DFT results

crystal	space group	method	result
La2MgIr3P4	P-4m2	r2SCAN	mean atoms-in-molecules (AIM) charge on La 1.59 e; mean atoms-in-molecules (AIM) charge on Mg 1.63 e; mean atoms-in-molecules (AIM) charge on Ir -0.77 e; mean atoms-in-molecules (AIM) charge on P -0.62 e
VCuSb	I4/mmm	r2SCAN	real relative permittivity (n² − k²) at 633 nm 6.1; dielectric loss factor ε″ at 633 nm wavelength 16